First-principles data

Within r2SCAN, a Si vacancy near the interface of nitrided SiO2 on the polar faces of 4H-SiC (1.3 Å into the 4H-SiC from interface 2, the C face, (000-1), of 4H-SiC against nitrided SiO2, at a site bonded to 2 C + 2 N) (remark: one site in one model; one charge is only metastable; the same calculation in HSE06 missed its lab check) is found to have an ε(-3/-4) − E_VBM, 4H-SiC of 3.56 eV.